DFT results

amorphous Ga-Zn oxide (Ga:Zn = 1:1), Zn atom (bonded to 4 O; 2.35 Å from the defect) at interstitial H (charge -1; as a hydroxyl; nearest metals Zn at 2.4 Å, Ga at 2.4 Å, Zn at 2.4 Å, Zn at 2.6 Å and Ga at 3.2 Å)
functional: LAK on r2SCAN geometries
remark: such values missed their lab check; a learned potential made the glass; metals trap two of the electrons; includes a lasting rearrangement of the glass; the sign means little, as η is near 1
⁶⁷Zn NMR quadrupolar coupling parameter C_Q: -9.5 MHz

amorphous oxide with a metal composition of In:Ga:Zn = 2:1:3, Zn atom (bonded to 4 O; 2.48 Å from the defect) at interstitial H (charge -1; as H on metal; nearest metals In at 1.8 Å, Zn at 2.4 Å, Zn at 2.5 Å, In at 2.8 Å and Zn at 3.0 Å)
functional: HSE06 on r2SCAN geometries
remark: such values missed their lab check; a learned potential made the glass; usually not the lowest form at this charge
⁶⁷Zn NMR quadrupolar coupling parameter C_Q: 21.5 MHz

indium zinc oxide (amorphous, 1 In per 2 Zn), Zn atom (bonded to 3 O; to 4 O without the defect; 1.71 Å from the defect) at an O vacancy (charge 0; the missing O was bonded to 2 In and 2 Zn; nearest metals Zn at 1.7 Å, In at 2.1 Å, In at 2.1 Å, Zn at 2.7 Å and Zn at 3.3 Å)
functional: r2SCAN
remark: such values missed their lab check; a learned potential made the glass; it may ionize in a larger cell
⁶⁷Zn NMR quadrupolar coupling parameter C_Q: 20.0 MHz
η (EFG): 0.80

amorphous In-Zn oxide (In:Zn = 1:3), Zn atom (bonded to 4 O; 3.16 Å from the defect) at an O vacancy with one H 2.5 Å away (charge -1; as H on metal; the missing O was bonded to 1 In and 3 Zn; the metals nearest to the vacant site are Zn at 1.5 Å, Zn at 1.7 Å, In at 2.1 Å, Zn at 2.1 Å and Zn at 3.1 Å)
functional: HSE06 on r2SCAN geometries
remark: such values missed their lab check; a learned potential made the glass; it may ionize in a larger cell; metals trap two of the electrons, and in HSE06 such forms are almost never as stable as charge +1; the sign means little, as η is near 1
⁶⁷Zn NMR quadrupolar coupling parameter C_Q: -15.8 MHz

amorphous oxide with a metal composition of In:Ga:Zn = 2:1:2, Zn atom (bonded to 5 O; 3.88 Å from the defect) at an O vacancy with one H 2.9 Å away (charge -1; as H on metal; the missing O was bonded to 2 Ga and 1 Zn; the metals nearest to the vacant site are In at 2.1 Å, In at 2.1 Å, Zn at 2.2 Å, Zn at 3.3 Å and Ga at 3.4 Å)
functional: HSE06 on r2SCAN geometries
remark: such values missed their lab check; a learned potential made the glass; it may ionize in a larger cell; metals trap two of the electrons, and in HSE06 such forms are almost never as stable as charge +1; includes a lasting rearrangement of the glass
⁶⁷Zn NMR quadrupolar coupling parameter C_Q: -19.2 MHz

gallium zinc oxide (amorphous, 1 Ga per 5 Zn), Zn atom (bonded to 4 O; 3.92 Å from the defect) at interstitial H (charge -1; as a hydroxyl; nearest metals Ga at 2.2 Å, Ga at 2.5 Å, Zn at 2.6 Å, Zn at 2.6 Å and Zn at 2.9 Å)
functional: r2SCAN
remark: such values missed their lab check; a learned potential made the glass; it may ionize in a larger cell; metals trap two of the electrons, and in HSE06 such forms are almost never as stable as charge +1
⁶⁷Zn NMR quadrupolar coupling parameter C_Q: 22.6 MHz
η (EFG): 0.46

gallium zinc oxide (amorphous, 2 Ga per 1 Zn), Zn atom (with a share of the trapped electrons; neighbours O at 1.91, 2.00 and 2.35 Å; nearest metal Zn at 2.31 Å; 2.58 Å from the defect) at interstitial H (charge -1; as a hydroxyl; nearest metals Ga at 2.5 Å, Zn at 2.5 Å, Zn at 2.5 Å, Zn at 2.6 Å and Ga at 2.7 Å)
functional: LAK on r2SCAN geometries
remark: such values missed their lab check; a learned potential made the glass; metals trap two of the electrons; includes a lasting rearrangement of the glass
⁶⁷Zn NMR quadrupolar coupling parameter C_Q: 32.3 MHz
η (EFG): 0.75

amorphous In-Ga-Zn oxide (In:Ga:Zn = 1:3:6), Zn atom (bonded to 4 O; 3.80 Å from the defect) at an O vacancy holding one H (charge -1; as H on metal; the missing O was bonded to 1 In, 1 Ga and 2 Zn; nearest metals Zn at 1.5 Å, Ga at 1.7 Å, Zn at 2.0 Å, In at 2.6 Å and Ga at 3.5 Å)
functional: HSE06 on r2SCAN geometries
remark: such values missed their lab check; a learned potential made the glass; metals trap two of the electrons, and in HSE06 such forms are almost never as stable as charge +1
⁶⁷Zn NMR quadrupolar coupling parameter C_Q: 16.8 MHz

indium zinc oxide (amorphous, 2 In per 1 Zn), Zn atom (bonded to 4 O; 3.10 Å from the defect) at an O vacancy (charge +2; the missing O was bonded to 3 In; nearest metals In at 2.3 Å, In at 2.3 Å, In at 2.4 Å, Zn at 3.1 Å and In at 3.6 Å)
functional: HSE06 on r2SCAN geometries
remark: such values missed their lab check; a learned potential made the glass
⁶⁷Zn NMR quadrupolar coupling parameter C_Q: 17.2 MHz

amorphous oxide with a metal composition of In:Ga:Zn = 1:1:4, Zn atom (bonded to 4 O at 1.92 to 2.17 Å), defect-free, quenched sample 5
functional: r2SCAN
remark: such values missed their lab check; a learned potential made the glass
⁶⁷Zn NMR quadrupolar coupling parameter C_Q: 32.1 MHz
η (EFG): 0.72

indium zinc oxide (amorphous, 1 In per 5 Zn), Zn atom (bonded to 4 O; 3.94 Å from the defect) at an O vacancy (charge +2; the missing O was bonded to 4 Zn; nearest metals Zn at 1.9 Å, Zn at 1.9 Å, Zn at 2.1 Å, Zn at 2.3 Å and Zn at 3.4 Å)
functional: HSE06 on r2SCAN geometries
remark: such values missed their lab check; a learned potential made the glass; includes a lasting rearrangement of the glass
⁶⁷Zn NMR quadrupolar coupling parameter C_Q: 25.2 MHz

amorphous oxide with a metal composition of In:Ga:Zn = 3:2:1, Zn atom (neighbours O at 1.97, 2.04, 2.09 and 2.25 Å; H at 1.73 Å; nearest metal Zn at 3.16 Å; 1.73 Å from the defect) at interstitial H (charge -1; as H on metal; nearest metals Zn at 1.7 Å, In at 2.0 Å, Ga at 3.0 Å, In at 3.3 Å and Zn at 3.4 Å)
functional: r2SCAN
remark: such values missed their lab check; a learned potential made the glass; usually not the lowest form at this charge; includes a lasting rearrangement of the glass; the sign means little, as η is near 1
⁶⁷Zn NMR quadrupolar coupling parameter C_Q: 7.1 MHz
η (EFG): 0.97

amorphous oxide with a metal composition of In:Ga:Zn = 1:4:1, Zn atom (with a share of the trapped electrons; neighbours O at 1.96 and 2.06 Å; H at 2.23 Å; nearest metal Ga at 2.41 Å; 1.56 Å from the defect) at an O vacancy holding one H (charge -1; as H on metal; the missing O was bonded to 2 Ga and 1 Zn; nearest metals Zn at 1.6 Å, Ga at 1.7 Å, Ga at 1.9 Å, Ga at 3.2 Å and Ga at 3.2 Å)
functional: HSE06 on r2SCAN geometries
remark: such values missed their lab check; a learned potential made the glass; metals trap two of the electrons, and in HSE06 such forms are almost never as stable as charge +1
⁶⁷Zn NMR quadrupolar coupling parameter C_Q: 37.0 MHz
η (EFG): 0.62

amorphous oxide with a metal composition of In:Ga:Zn = 3:1:1, Zn atom (bonded to 4 O; 3.70 Å from the defect) at interstitial H (charge -1; as a hydroxyl; nearest metals Zn at 2.6 Å, In at 2.9 Å, In at 2.9 Å, Ga at 3.0 Å and In at 3.1 Å)
functional: LAK on r2SCAN geometries
remark: such values missed their lab check; a learned potential made the glass; it may ionize in a larger cell; metals trap two of the electrons, and in HSE06 such forms are almost never as stable as charge +1
⁶⁷Zn NMR quadrupolar coupling parameter C_Q: 26.7 MHz

amorphous oxide with a metal composition of In:Ga:Zn = 1:3:2, Zn atom (neighbours O at 1.91, 2.01 and 2.05 Å; H at 1.64 Å; nearest metal Ga at 3.00 Å; 1.64 Å from the defect) at an O vacancy with one H 2.1 Å away (charge -1; as H on metal; the missing O was bonded to 1 In, 1 Ga and 1 Zn; the metals nearest to the vacant site are Zn at 1.5 Å, Ga at 1.6 Å, In at 2.4 Å, Ga at 3.1 Å and Zn at 3.3 Å)
functional: r2SCAN
remark: such values missed their lab check; a learned potential made the glass; the structure isn't a minimum in HSE06; metals trap two of the electrons, and in HSE06 such forms are almost never as stable as charge +1
⁶⁷Zn NMR quadrupolar coupling parameter C_Q: -23.2 MHz
η (EFG): 0.69

amorphous oxide with a metal composition of In:Ga:Zn = 5:1:6, Zn atom (bonded to 4 O; 3.87 Å from the defect) at an O vacancy (charge 0; the missing O was bonded to 1 In and 3 Zn; nearest metals In at 1.8 Å, Zn at 1.9 Å, Zn at 2.1 Å, Zn at 2.7 Å and Zn at 3.7 Å)
functional: r2SCAN
remark: such values missed their lab check; a learned potential made the glass
⁶⁷Zn NMR quadrupolar coupling parameter C_Q: 19.8 MHz
η (EFG): 0.20

non-crystalline InGaZnO4 formed by cooling at 3 kelvin per picosecond, Zn atom (bonded to 4 O; 3.04 Å from the defect) at interstitial H (charge +1; as a hydroxyl; nearest metals Ga at 2.4 Å, Zn at 2.5 Å, In at 2.9 Å, Zn at 3.0 Å and Ga at 3.3 Å)
functional: LAK on r2SCAN geometries
remark: such values missed their lab check; a learned potential made the glass
⁶⁷Zn NMR quadrupolar coupling parameter C_Q: -16.3 MHz

gallium zinc oxide (amorphous, 1 Ga per 2 Zn), Zn atom (bonded to 4 O; 2.31 Å from the defect) at interstitial H (charge +1; as a hydroxyl; nearest metals Zn at 2.3 Å, Zn at 2.5 Å, Ga at 2.6 Å, Zn at 2.8 Å and Ga at 2.9 Å)
functional: r2SCAN
remark: such values missed their lab check; a learned potential made the glass; includes a lasting rearrangement of the glass; the sign means little, as η is near 1
⁶⁷Zn NMR quadrupolar coupling parameter C_Q: 18.3 MHz
η (EFG): 0.99